Formula & Case & Theory & Remark & Lower limit of lg(r_TiN(100)/r_SiO2) at 150 °C & Lower limit of lg(r_TiN(100)/r_SiO2) at 250 °C & Lower limit of lg(r_TiN(100)/r_SiO2) at 350 °C & Upper bound on log10(r_TiN(100)/r_SiO2) at 150 °C & Upper bound on log10(r_TiN(100)/r_SiO2) at 250 °C & Upper bound on log10(r_TiN(100)/r_SiO2) at 350 °C \\
\hline
TiN(100) (bare) versus OH-terminated a-SiO2 at 4.1 per nm² & initial uptake of Mo(C6H6)2 after the inhibitor aniline (100 Pa; a layer with a one-molecule gap in each cell wherever it stays), p_precursor = 10 Pa & transition-state theory on rev-vdW-DF2//r2SCAN+rVV10 (no better than guessing on published processes) & this method missed its lab check on sticking probabilities; first steps on ideal surfaces, not a film's selectivity; one patch of a glass that a learned potential made; the limits are for a further step that takes 1 s or no time; the slab has a lower form; this approach missed its lab check on selectivity; uptake on SiO2 may be too low; uptake on TiN(100) is rough & -4.6 & -3.6 & -2.9 & -1.1 & 1.8 & 3.8 \\